Calculated properties

r2SCAN run on TiAu₂ (I4/mmm, #139), rhodium at the titanium position (RhTi), 1 in 9 finished: average DOS within approximately ±0.4 eV of the Fermi level = 0.585 states/eV per atom, spin polarization ratio near the Fermi energy = 21.65 %, largest single-site spin moment (m_max) = 0.849 μ_B
HSE06 run on Rb2LiVS4 (Fddd), (010) surface, 16.3 Å film finished: calculated direct gap Eg,dir = 2.133 eV